Computed values

Crystal	Symmetry	Case	Functional	Remark	Result
Ga4GeSb2Te(112) surface	I-4	-	DFT (r2SCAN)	-	surface energy per unit area 0.70 J/m^2
La3Sn	Pm-3m	-	DFT (r2SCAN)	-	bulk modulus B 42 GPa
ordered Hf0.5Ti0.5N	P4/mmm	neutral nitrogen vacancy	DFT (r2SCAN)	-	net moment change per monovacancy (ΔM_vac) 0.00 Bohr magnetons
HgGa4Sb4Te	R3m	-	hybrid DFT (HSE06)	-	volume per atom 30.1 A^3/atom
SbAs3Te6	P2_1/m	fluorine in an interstitial position	r²SCAN+rVV10, against HSE06's band edges	-	E_C − E_D 0.57 eV; acceptor ionisation energy (E_A − E_V) 0.10 eV; distance of the deepest charge transition level from the closer band edge 0.10 eV
Th5C4F(101) surface	C2/m	-	DFT (r2SCAN)	-	surface energy per unit area 1.16 J/m^2
Ti5Al2C2N	R-3m	(01-12) surface	DFT (r2SCAN)	-	surface energy per unit area 2.00 J/m^2
Pb15Zr16SnO48	Imm2	-	hybrid DFT (HSE06)	with spin-orbit coupling	energy relative to competing phases 79 meV atom⁻¹
sillenite bismuth silicon oxide(110) surface	-	-	DFT (r2SCAN)	-	energy of adsorption E_ad of H bound to an anion -0.24 eV
LaBi3Te6	P21/m	-	r²SCAN+rVV10	-	net magnetic moment μ 0.00 Bohr magnetons per atom
VSe5	P-1	-	r²SCAN+rVV10	-	volumetric mass density 5.01 g/cm^3; energy relative to competing phases 39 meV atom⁻¹; cohesive energy E_c 3.47 eV/atom
Ho3AlC3	Pnma	-	r²SCAN+D4	4f moments left out	net magnetic moment μ 0.00 Bohr magnetons per atom
Ba24Ge7TaO40	I-4m2	-	DFT (r2SCAN)	-	ΔH_f -2.75 eV/atom
ScTi4N5(001) surface	I4/m	-	DFT (r2SCAN)	-	surface energy per unit area 1.44 J/m^2
RaZrO3	Pm-3m	-	hybrid DFT (HSE06)	-	theoretical smallest direct gap 4.86 eV; theoretical E_g (with SOC) 4.69 eV; volumetric mass density 8.01 g/cm^3; energy relative to competing phases -49 meV atom⁻¹
strontium pyrotantalate (Sr2Ta2O7)	Cmc2_1	-	r²SCAN+rVV10	-	self-trapped hole (STH) level above E_v 2.56 eV; self-trapping energy of the hole polaron 1.05 eV; energy level above the VBM of a hole self-trapped on O 2.56 eV
HfTeSe4(100) surface	P2/m	-	r²SCAN+rVV10	-	semilocal electron affinity χ = E_vac − E_C 4.74 eV; IE (semilocal DFT) 5.73 eV
CoPt8	I4/mmm	neutral Co vacancy	DFT (r2SCAN)	-	net moment change per monovacancy (ΔM_vac) -4.39 Bohr magnetons
MAX-phase Ti2GaC	-	dilute-limit Cl incorporation	DFT (r2SCAN)	-	heat of solution of chlorine on the carbon sublattice -0.38 eV; E_sol(Cl_C) at the solubility limit 2.26 eV; Cl_C defect relaxation volume ΔV_rel 7.0 Å3
Mg6TiO8(311) surface	Fm-3m	-	DFT (r2SCAN)	may be polar	surface energy per unit area 2.04 J/m^2
α-quartz SiO2	P3221	B on Si's site	the study of a defect (r²SCAN, against HSE06's band edges, with one trapped carrier's self-interaction removed)	-	defect formation energy E_f (E_F at midgap, most favorable chemical potentials) 0.70 eV
Y2O2(O2)	C2/m	-	r²SCAN+rVV10	-	ΔH_f -3.30 eV/atom
AgCdGaSe3	Cm	-	r²SCAN+rVV10	-	net magnetic moment μ 0.00 Bohr magnetons per atom
magnesium thiogallate (MgGa2S4)	Imma	-	DFT (r2SCAN)	-	net magnetic moment μ 0.00 Bohr magnetons per atom